DFT results

Formula, Symmetry, Case, Theory, Result
alpha-aluminium oxide, R-3c, "zinc in an interstitial position, net charge +2 e", HSE06, separation between the zinc atom and each of its 6 nearest oxygen atoms 1.99 Å; Zn–O stretching force constant for the 6 nearest O neighbors 6.7 eV/Å²; separation between the zinc atom and each of its 2 nearest aluminum atoms 2.27 Å; Zn–Al stretching force constant for the 2 nearest Al neighbors 10.3 eV/Å²
wurtzite beryllia, P6_3mc, "zinc at the beryllium position, net charge -2 e", PBEsol, interatomic distance r(Zn–O) to the 4th closest O atom 2.41 Å; Zn–O stretching force constant for the 4th nearest O atom 2.3 eV/Å²
bixbyite In2O3, Ia-3, "interstitial Zn, charge +2", PBEsol, separation between the zinc atom and each of its 3 nearest oxygen atoms 2.09 Å; Zn–O stretching force constant for the 3 nearest O neighbors 2.4 eV/Å²; zinc–oxygen separation for the 4th to 6th closest neighbouring oxygen atoms 2.33 Å; Zn–O stretching force constant for the 4th to 6th nearest O atoms -0.8 eV/Å²; shortest Zn–In interatomic distance 2.59 Å; Zn–In stretching force constant for the nearest In atom 5.9 eV/Å²